Calculated properties

At the vdW-DF-cx level, an isolated sheet of Sb2Se2SnTe2 (R3m) (thickness 1 layer) (remark: doubtful) shows an ionization energy of 4.6 eV.

According to LDA, an Al2AsP(11-20) slab (R3m) (11.8 Å thin film) has an ionization energy of 5.5 eV.